Simulation summary

We ran HSEsol on the (100) surface of BiInO3 in Pna21 (8.9 Å film) and found that its calculated bandgap energy is 3.47 eV. We ran PBEsol on a (10-10) slab of CaZnO2 in P3121, #152 (6.3 Å slab) and found that its valence band maximum below the vacuum level is 4.82 eV.